| Crystal | Space group | System | Functional | Remark | Result |
|---|---|---|---|---|---|
| zinc-blende gallium phosphide | F4̄3m, No. 216 | Cl substitutional on P, q = +2, n_def = 1 × 10²⁰ cm⁻³, no scattering by free carriers | HSE06 (partly with r²SCAN force constants) + T-matrix and Boltzmann transport | the same calculation in r2SCAN missed its lab check on dopants that give free carriers; the defect's scattering is probably a little low | lattice thermal conductivity κL at room temperature including only the force-constant perturbation of the defect 36.8 W/m-K |
| monoclinic zirconia | P2₁/c, No. 14 | H interstitial, q = +1, defect density 1×10²⁰ cm⁻³, without phonon-carrier scattering, orientational average | PBEsol (partly with r²SCAN force constants) + T-matrix and Boltzmann transport | the same calculation in r2SCAN missed its lab check on dopants that give free carriers; the defect's scattering is probably a little low; the host's anharmonic force constants fit less well than usual | κL (300 K, massless defect, IFC perturbation only) 10.3 W/m-K |
| wurtzite gallium nitride | - | S substitutional on N, q = +1, defect density 1×10²⁰ cm⁻³, without phonon-carrier scattering, orientational average | HSE06 (partly with r²SCAN force constants) + T-matrix and Boltzmann transport | the same calculation in r2SCAN missed its lab check on dopants that give free carriers; the defect's scattering is probably a little low | lattice thermal conductivity κL at room temperature including only the force-constant perturbation of the defect 168 W/m-K |
| indium gallium zinc oxide | R3m, No. 160 | Zr substitutional on Ga, ordered structure, charge state +1, phonon-carrier scattering neglected, defect concentration 1×10²⁰ cm⁻³, directionally averaged | r²SCAN + T-matrix and Boltzmann transport | this method missed its lab check on dopants that give free carriers; the defect's scattering is probably a little low; the real, disordered material conducts heat much less well | lattice thermal conductivity κL at room temperature including only the force-constant perturbation of the defect 23.7 W/m-K |
| wurtzite ZnO | P63mc | Sb on Zn's site, charge +3, no free-carrier scattering, 1e20 defects/cm³, averaged over directions | r²SCAN + T-matrix and Boltzmann transport | this method missed its lab check on dopants that give free carriers; the defect's scattering is probably a little low; the change in the bonds probably reaches beyond the atoms calculated | lattice thermal conductivity (T = 300 K, boundary mean free path Λb = 20 nm) 7.74 W/m-K; lattice thermal conductivity (T = 300 K, boundary mean free path Λb = 100 nm) 12.4 W/m-K; lattice thermal conductivity (T = 300 K, boundary mean free path Λb = 1000 nm) 17.6 W/m-K |
| zinc-blende gallium arsenide | F4̄3m, No. 216 | Ru substitutional on Ga, charge state +1, free-carrier scattering neglected | HSE06 (partly with r²SCAN force constants) + T-matrix and Boltzmann transport | the same calculation in r2SCAN missed its lab check on dopants that give free carriers; the defect's scattering is probably a little low; from a small supercell, whose images affect the defect strongly | κ_lat(300 K) at a defect concentration of 1×10¹⁷ cm⁻³ 46.2 W/m-K; 300 K lattice thermal conductivity at a defect density of 1E18 cm-3 46.1 W/m-K; 300 K lattice thermal conductivity at a defect density of 1E19 cm-3 45.1 W/m-K; lattice thermal conductivity at room temperature for a defect concentration of 1 × 10²⁰ cm⁻³ 38.2 W/m-K; κL at room temperature with 1 × 10²¹ defects/cm³ 21.5 W/m-K |
| zinc-blende boron phosphide | F4̄3m, No. 216 | N substitutional on P, uncharged | r²SCAN + T-matrix and Boltzmann transport | this method missed its lab check | κ_lat(300 K) at a defect concentration of 1×10¹⁷ cm⁻³ 473 W/m-K; 300 K lattice thermal conductivity at a defect density of 1E18 cm-3 471 W/m-K; 300 K lattice thermal conductivity at a defect density of 1E19 cm-3 455 W/m-K; lattice thermal conductivity at room temperature for a defect concentration of 1 × 10²⁰ cm⁻³ 364 W/m-K; κL at room temperature with 1 × 10²¹ defects/cm³ 188 W/m-K |
| alpha-Al2O3 | R-3c | Gd on Al's site, neutral, 1e20 defects/cm³, averaged over directions | PBEsol (partly with r²SCAN force constants) + T-matrix and Boltzmann transport | the same calculation in r2SCAN missed its lab check; may not be converged in the phonon mesh | lattice thermal conductivity (T = 300 K, boundary mean free path Λb = 20 nm) 10.1 W/m-K; lattice thermal conductivity (T = 300 K, boundary mean free path Λb = 100 nm) 14.8 W/m-K; lattice thermal conductivity (T = 300 K, boundary mean free path Λb = 1000 nm) 19.9 W/m-K |
| α-Ga2O3 | R-3c | P on Ga's site, neutral, averaged over directions | HSE06 (partly with r²SCAN force constants) + T-matrix and Boltzmann transport | the same calculation in r2SCAN missed its lab check | κ_lat(300 K) at a defect concentration of 1×10¹⁷ cm⁻³ 14.7 W/m-K; 300 K lattice thermal conductivity at a defect density of 1E18 cm-3 14.7 W/m-K; 300 K lattice thermal conductivity at a defect density of 1E19 cm-3 14.4 W/m-K; lattice thermal conductivity at room temperature for a defect concentration of 1 × 10²⁰ cm⁻³ 12.8 W/m-K; κL at room temperature with 1 × 10²¹ defects/cm³ 7.87 W/m-K |
| boron nitride | F4̄3m, No. 216 | Fe substitutional on B, q = +1, n_def = 1 × 10²⁰ cm⁻³, no scattering by free carriers | PBEsol (partly with r²SCAN force constants) + T-matrix and Boltzmann transport | the same calculation in r2SCAN missed its lab check on dopants that give free carriers; from a small supercell, whose images affect the defect strongly | lattice thermal conductivity κL at room temperature in the mass-only approximation for defect scattering 391 W/m-K |
| 4H-SiC | P63mc | Sb on Si's site, 4H polytype, hexagonal (h) Si site, charge +1, no free-carrier scattering, 1e20 defects/cm³ | PBEsol (partly with r²SCAN force constants) + T-matrix and Boltzmann transport | the same calculation in r2SCAN missed its lab check on dopants that give free carriers; the defect's scattering is probably a little low; from a small supercell, whose images affect the defect strongly | lattice thermal conductivity perpendicular to the c axis at room temperature 164 W/m-K; κph(300 K) along c 145 W/m-K |
| cubic indium phosphide | F4̄3m, No. 216 | Sn substitutional on P, q = -1, n_def = 1 × 10²⁰ cm⁻³, no scattering by free carriers | r²SCAN + T-matrix and Boltzmann transport | this method missed its lab check on dopants that give free carriers; the defect's scattering is probably a little low | lattice thermal conductivity (T = 300 K, boundary mean free path Λb = 20 nm) 3.75 W/m-K; lattice thermal conductivity (T = 300 K, boundary mean free path Λb = 100 nm) 8.15 W/m-K; lattice thermal conductivity (T = 300 K, boundary mean free path Λb = 1000 nm) 15.6 W/m-K |
| zinc-blende aluminum arsenide | - | P substitutional on Al, neutral, defect concentration 1 × 10²⁰ cm⁻³ | PBEsol (partly with r²SCAN force constants) + T-matrix and Boltzmann transport | the same calculation in r2SCAN missed its lab check; from a small supercell, whose images affect the defect strongly; the force constants are rough | lattice thermal conductivity κL at room temperature in the mass-only approximation for defect scattering 70.2 W/m-K; lattice thermal conductivity κL at room temperature including only the force-constant perturbation of the defect 23.6 W/m-K |
| zinc-blende GeSi | F-43m | Pd on Ge's site, ordered model, neutral | PBEsol (partly with r²SCAN force constants) + T-matrix and Boltzmann transport | the same calculation in r2SCAN missed its lab check; rough, as it's largely extrapolated to long waves; rough, as its electronic state depends on the k-points; the real, disordered material conducts heat much less well; the force constants are rough | κL at room temperature with 1 × 10²¹ defects/cm³ 6.67 W/m-K |
| diamond (carbon) | - | Ca at a substitutional site, q = -1, 1 unpaired spin, without phonon-carrier scattering | r²SCAN + T-matrix and Boltzmann transport | this method missed its lab check on dopants that give free carriers; leaves out scattering by the defect's spin or reorientation; rough, as it's largely extrapolated to long waves | κL at room temperature with 1 × 10²¹ defects/cm³ 124 W/m-K |
| rock-salt magnesium oxide | - | C substitutional on O, charge state +4, C relaxed off-center, resembling an interstitial–vacancy pair, free-carrier scattering neglected | HSE06 (partly with r²SCAN force constants) + T-matrix and Boltzmann transport | the same calculation in r2SCAN missed its lab check on dopants that give free carriers; the defect's scattering is probably a little low | κ_lat(300 K) at a defect concentration of 1×10¹⁷ cm⁻³ 54.8 W/m-K; 300 K lattice thermal conductivity at a defect density of 1E18 cm-3 54.4 W/m-K; 300 K lattice thermal conductivity at a defect density of 1E19 cm-3 50.5 W/m-K; lattice thermal conductivity at room temperature for a defect concentration of 1 × 10²⁰ cm⁻³ 33.0 W/m-K; κL at room temperature with 1 × 10²¹ defects/cm³ 12.9 W/m-K |